Computed values

| Formula | Symmetry | System | Theory | Remark | N↑ − N↓ in the atom's Voronoi cell [electrons] |
|---|---|---|---|---|---|
| diamond cubic Si | Fd-3m | Fe on Si's site, charge +1, spin 3/2, about Cs symmetry, nucleus: Fe with 4 Si at 2.36 to 2.43 Å, part of the defect and with the most spin | r²SCAN on HSE06 geometries | not fully relaxed; another electronic state than HSE06's; may be spin-contaminated; sensitive to the k-mesh | 3.165 |
| alpha-quartz SiO2 | - | Mg(Si)–N(O) pair, charge 0, spin 1/2, about C1 symmetry, nucleus: Si with 4 O at 1.60 to 1.71 Å, 2.87 Å from the atom with the most spin | r²SCAN on HSE06 geometries | - | 0.007 |
| 4H-SiC | - | Ta(i) defect, 4H polytype, charge 0, spin 1/2, about C3v symmetry, nucleus: Si with 4 C at 1.86 to 1.88 Å, 4.98 Å from the atom with the most spin, mean of 3 alike | DD-PBE0 on HSE06 geometries | - | 0.003 |
| β-Si3N4 | - | Ti(Si)–v(N) pair, charge -3, spin 1, on the N site with 3 Si at a mean 1.74 Å, about Cs symmetry, nucleus: Si with 3 N at 1.79 to 1.84 Å and 1 Ti at 2.48 Å, 2.48 Å from the atom with the most spin, mean of 2 alike | PBEsol on HSE06 geometries | the ground state is unsure | 0.118 |
| baddeleyite-type HfO2 | - | v(O) defect, charge -2, spin 1, on the O site with 4 Hf at a mean 2.20 Å, about C1 symmetry, nucleus: Hf with 6 O at 2.05 to 2.29 Å, 3.3 Å from the atom with the most spin | DD-PBE0 on HSE06 geometries | the ground state is unsure | 0.291 |